{"formula": "ScGeTaO6", "sg": "P42nm, No. 102", "case": "substitutional Pb on the Sc site, 1 in 4", "xc": "r2SCAN+rVV10", "computed widest gap near the Fermi level [eV]": 1.246, "computed gap between filled and empty levels [eV]": 0.000}
{"formula": "Pb8Se3Te5", "sg": "P-4m2", "case": "neutral Te interstitial, 32-atom cell", "xc": "HSE06", "computed widest gap near the Fermi level [eV]": 0.791, "computed gap between filled and empty levels [eV]": 0.791}
{"formula": "cubic double perovskite NbAlSr2O6", "case": "substitutional Na on the Al site, 1 in 4", "xc": "DD-RSH-CAM", "remark": "doubtful", "computed widest gap near the Fermi level [eV]": 2.990}
{"formula": "CaHI", "case": "substitutional Sr on the Ca site in a sheet, 12.5% Sr", "xc": "HSE12", "computed widest gap near the Fermi level [eV]": 5.151, "computed gap between filled and empty levels [eV]": 5.151}
{"formula": "Rb2ZnAsH", "sg": "P21/m", "xc": "GW (G0W0 from r2SCAN)", "computed widest gap near the Fermi level [eV]": 2.658, "computed gap between filled and empty levels [eV]": 2.658}
{"formula": "CuLa3O6", "sg": "Cmc21, No. 36", "case": "neutral O-site vacancy (site 2 of 4), 40-atom cell", "xc": "r²SCAN", "computed widest gap near the Fermi level [eV]": 1.981, "computed gap between filled and empty levels [eV]": 0.355}
{"formula": "ZrRu2Sn", "sg": "P4/mmm", "xc": "PBE0", "computed widest gap near the Fermi level [eV]": 0.471, "computed gap between filled and empty levels [eV]": 0.471}
{"formula": "CaPdBN", "sg": "P4/nmm", "case": "Sr substituting for Ca, 1 in 16", "xc": "HSE06", "computed widest gap near the Fermi level [eV]": 0.308, "computed gap between filled and empty levels [eV]": 0.308}